Calculated properties

CaMg2Au2 (space group I4/mmm) by MACE-MPA-0 (machine-learned potential) (remark: without LO-TO splitting) -> maximum zone-center phonon frequency (no LO-TO splitting) 273 cm-1
Lu$_2$Al$_2$GaN$_5$ (lutetium aluminum gallium nitride) (space group R$\bar{3}$m), ε_[1$\bar{1}$00] = -1.2%, uniaxial by r²SCAN+D3(BJ)-ATM -> average high-frequency dielectric constant 7.063, long-wavelength index of refraction (isotropic average) 2.658
SrAlSi$_2$ (strontium aluminum silicide) (space group P$\bar{3}$m1) by DFT (r2SCAN) -> D$_{calc}$ 3.099 g/cm3, mean nearest-neighbor separation 2.656 angstrom, lattice parameter a 4.117 angstrom, c lattice constant 12.47 angstrom, mean Sr-site bond distance (CN = 12) 3.437 angstrom
Mg$_2$Rh$_4$GaSi (magnesium rhodium gallium silicide) (space group P4/mmm) by vdW-DF3-opt2 (remark: doubtful: it includes the strain energy of another functional's geometry) -> ΔH$_f$ -0.74 eV atom⁻¹
Ta$_2$VC$_3$ (tantalum vanadium carbide) (space group P4/nmm) by PET-OMat-S (machine-learned potential) -> incompressibility 305 GPa
Ga5PAs3Sb (space group R3m) by hybrid DFT (HSE06) -> calculated bandgap 0.51 eV
RbCeS$_2$ (rubidium cerium sulfide) (space group R$\bar{3}$m), uniaxial ε_[1$\bar{1}$00] = +2.4%, ε$_⊥$ = 0 by hybrid DFT (HSE06) -> net spin moment 0.25 Bohr magnetons per atom
lead zirconate (PbZrO$_3$) (space group R$\bar{3}$) by DFT (LDA) -> calculated bandgap 2.83 eV